Computed values

- ordered SnSe1.75S0.25 in R3m, rhombohedral: SCAN+rVV10 electron effective mass 0.33 mₑ
- Ga4GeSb2Te in I-42m, tetragonal: DFT-r2SCAN electron effective mass 0.03 mₑ
- Cu2MgS3SeSi in Cm, monoclinic: PBEsol+U electron effective mass 0.24 mₑ
- Cs2PdS2 in Immm, orthorhombic: mBEEF electron effective mass 1.48 mₑ
- CdZnSi2SbP3 in P1: DFT-PBEsol electron effective mass 0.28 mₑ
- GeK2O4Zn in I-4, tetragonal: BLYP+U electron effective mass 0.40 mₑ
- SrN3Cl in P21/m: DFT-PBEsol electron effective mass 1.12 mₑ
- Ag2Br6PTl in R-3, rhombohedral: DFT-PBEsol (remark: doubtful) electron effective mass 0.58 mₑ
- Au6NbS8Ta in P-4m2, tetragonal: DFT-PBEsol electron effective mass 0.23 mₑ
- HfLaO6Sb in P312, trigonal: r2SCAN+D3(BJ)-ATM electron effective mass 0.55 mₑ
- IrNbSi in F-43m, cubic: DFT (LDA) electron effective mass 0.18 mₑ
- LiSbSr in P-6m2, hexagonal: r2SCAN+SOC electron effective mass 0.61 mₑ
- Ga3In2P3Se3 in Pmm2, orthorhombic: DFT-PBEsol electron effective mass 0.10 mₑ
- ZnCd2HgS3Se in Pm: DFT (LDA) electron effective mass 0.05 mₑ
- C2SnZr in P3m1, trigonal: DFT-r2SCAN (remark: doubtful) electron effective mass 0.50 mₑ
- Ag3AlGa2Se6 in C2, monoclinic: rSCAN electron effective mass 0.10 mₑ
- AgKS2Zn in P2/c, monoclinic: AM05 electron effective mass 0.36 mₑ
- Cd3Hg2S4Se in R3m: DFT-PBEsol (remark: doubtful: the gap is so narrow that the bands may be inverted) electron effective mass 0.04 mₑ
- Ca2CrMgO6 in I4/m, tetragonal: OFR2 electron effective mass 1.05 mₑ
- C5Si4Ti in P3m1, trigonal: DFT (LDA) electron effective mass 0.54 mₑ
- ordered Rb2Se0.5Te0.5 in P4/mmm, tetragonal: DFT-r2SCAN electron effective mass 0.33 mₑ
- half-Heusler GeHfPt: DFT-PBEsol electron effective mass 1.00 mₑ
- MgCd4S2Te3 in R3m: EV93 electron effective mass 0.16 mₑ
- SrCaSc4O8 in F-43m: DFT-PBEsol electron effective mass 0.85 mₑ
- Al3AsGaSb3 in Pmm2, orthorhombic: DFT-HSE06 (remark: doubtful) electron effective mass 0.17 mₑ
- BiCs2LaSe4 in P2/m, monoclinic: SG4 electron effective mass 0.32 mₑ
- BaBiO6P in P312, trigonal: AM05 electron effective mass 0.47 mₑ
- Rb2NbSeBr3F2 in Fmm2: r2SCAN+D3(BJ)-ATM electron effective mass 1.92 mₑ
- AlGa4P4Sb in R3m: DFT-r2SCAN (remark: doubtful: the gap is so narrow that the bands may be inverted) electron effective mass 0.19 mₑ
- Cd4GeO8Si in F-43m, cubic: DFT (LDA) electron effective mass 0.22 mₑ
- AgGaHg2S2Se2 in Fmm2, orthorhombic: r2SCAN+D3(BJ) electron effective mass 0.05 mₑ
- CaTlO6I in P312: PBEsol+D3 electron effective mass 0.37 mₑ